Computed values

| Formula | Space group | Theory | Result |
|---|---|---|---|
| ScVMoO7 | P-1 | r2SCAN+U | mean atomic volume 15.5 Å³/atom |
| Ca2 Mg1 O3 | P-3m1 | DFT-HSE06 | calculated E_g (direct) 6.01 eV; density ρ 3.44 g/cm³; formation energy with respect to competing phases 83 meV per atom |
| TaAg8Ge7Si8P24 | Cm | DFT-r2SCAN | mean atomic volume 20.2 Å³/atom |
| Ag2 Ba3 S4 | C2/m | DFT-r2SCAN | high-frequency dielectric constant ε_∞ (r2SCAN) 5.62 |
| Co1 Ir1 V6(321) slab | Pm-3 | DFT-r2SCAN | γ_surf 3.14 J m⁻² |
| Br3 In1 Mg1(102) slab | Pnma | r2SCAN+rVV10 | γ_surf 0.22 J m⁻² |
| ThTa2O7 | C2/m | DD-RSH-CAM with spin-orbit coupling | calculated DD-RSH-CAM E_g(min. direct) − E_g(fundamental) 0.00 eV |
| Cr1 Li8 O6 | P63cm | DFT-HSE06 | calculated band-gap energy 4.06 eV |